* gaseous AlH, name: aluminium monohydride: ωB97M-V//ωB97X-D3(BJ) (remark: not checked against measurements; more diffuse functions might bind the anion more) adiabatic electron affinity 0.05 eV, VDE (anion) 0.04 eV
* 4H-carborundum, phosphorus incorporated on the carbon sublattice (P_C), most stable configuration of each charge state: DFT-r2SCAN (remark: not checked against measurements) relaxation volume for q = +1, EF at the VBM 11.8 Å³, relaxation volume at charge +1, Fermi level at the bottom of the conduction band 12.2 Å³, biaxial strain coefficient of the formation energy ((001) plane, tensile strain positive) in charge state +1, Fermi energy at the valence-band maximum -338 meV/%, strain coefficient of the formation energy for uniaxial stress along [100], tension positive, charge state q = +1, EF = VBM -135 meV/%
* gas-phase dissociative electron attachment e⁻ + HfCpBr3 → HfBr3 + Cp⁻: B2GP-PLYP-D3(BJ)//ωB97X-D3(BJ) (remark: not checked against measurements) thermochemical threshold at 0 K 2.91 eV
* amorphous In-Ga oxide (In:Ga = 3:1), O atom (bonded to 3 In and 1 Ga; 2.88 Å from the defect) at an O vacancy (charge 0; the missing O was bonded to 1 In and 2 Ga; nearest metals Ga at 1.6 Å, Ga at 1.9 Å, In at 2.0 Å, Ga at 3.2 Å and In at 3.2 Å): HSE06 on r²SCAN geometries (remark: such values missed their lab check; a learned potential made the glass; the sign means little, as η is near 1) nuclear quadrupole coupling constant C_Q of ¹⁷O 2.43 MHz